formula & space group & system & functional & atomic volume [A^3/atom] \\
\hline
Ti3Nb2C2N3 & R3m & - & SCAN & 10.3 \\
Sc4InGaN6 & C2/m & - & DFT-PBEsol & 11.2 \\
In2BAlN4 & I-4 & - & DFT-PBEsol & 11.1 \\
GaAlNP & P3m1 & at 1.5 GPa & PBE+D3 & 15.6 \\